* Ca12Zn6Ga (Im-3): r²SCAN avg. Bader charge (Ca) 1.21 e, avg. Bader charge (Zn) -1.90 e, avg. Bader charge (Ga) -3.12 e
* SrIn8Bi6 (R-3): r2SCAN+rVV10 avg. Bader charge (Sr) 1.38 e, avg. Bader charge (In) 0.25 e, avg. Bader charge (Bi) -0.56 e
* SrAgSBr (R-3m): r2SCAN+rVV10 avg. Bader charge (Ag) 0.35 e, avg. Bader charge (Sr) 1.54 e, avg. Bader charge (S) -1.11 e, avg. Bader charge (Br) -0.78 e
* La2MgSb4 (P-4m2): r2SCAN+rVV10 avg. Bader charge (La) 1.53 e, avg. Bader charge (Mg) 1.51 e, avg. Bader charge (Sb) -1.15 e